formula & symmetry & case & functional & result \\
\hline
orthorhombic V$_{3}$CAs & Cmcm, No. 63 & compare: mixture & LDA against the same mixture relaxed again & energy in LDA above the mixture of its competing phases -18 meV per atom \\
face-centered cubic Al (111) on a hexagonal TaS$_{2}$ (0001) substrate & - & - & r²SCAN+rVV10 & work of separation 1.12 J/m²; shortest distance across 2.48 Å; contact potential -1.92 eV \\